the reaction Ru(C2H5)Cp(CO)2* → RuCp(CO)2* + C2H5* on Ru(0001) precovered with 3.1 C2H5 per nm² (1.59 nm² cell) was studied in RPBE//rev-vdW-DF2 (remark: the barrier may be too high, as the path starts above the reactants' lowest state; the reactant is unbound in this method, so this means little), where its activation barrier from the adsorbed reactant equals 0.91 eV.